Computed values

## cubic titanium hydride
r²SCAN results
electronic density of states at the Fermi level N(EF): 0.50 per eV per atom